Crystal & Symmetry & Theory & Result \\
\hline
HgI$_{6}$La$_{2}$ & P$\bar{3}$1m, trigonal & HSE06 & computed band-gap energy 2.42 eV \\
Tl2AgBiF6 & C2/m & r2SCAN & occupation n_6s per Bi atom 1.8; band center ε_6s − E$_{VBM}$ of occupied Bi states -8.61 eV; occupation n_6p per Bi atom 1.0; band center ε_6p − E$_{VBM}$ of occupied Bi states -5.49 eV; occupation n_2p per F atom 5.6; band center ε_2p − E$_{VBM}$ of occupied F states -4.14 eV \\
PdPt$_{2}$Sr$_{8}$ & C2/m, monoclinic & r2SCAN & average Bader volume of Sr 32.9 Å³; average Bader volume of Pd 59.6 Å³; average Bader volume of Pt 58.4 Å³ \\
As$_{4}$PaU & P4mm, tetragonal & r2SCAN & plasma frequency ω$_{p}$ 3.82 eV; RMS Fermi velocity 5.33 ×10⁵ m/s; product of electrical resistivity ρ and carrier mean free path λ 20.1 ×10⁻¹⁶ Ω m²; lowest free-carrier plasma energy 1.48 eV; ω$_{p}$,max 4.56 eV; ρλ along the most favorable axis 14.4 ×10⁻¹⁶ Ω m² \\